First-principles data

InSbTe4 in P-1 was studied in PBEsol, where its E_f equals -0.10 eV atom⁻¹.